DFT results

When LaTaN2O (space group Pmc2_1) is calculated with MACE-MPA-0 (machine-learned potential), the bulk modulus K is 171 GPa.

When Sc2ZrNiAu2Al3 (space group Amm2) is calculated with r2SCAN, the calculated energy gap is 0.00 eV.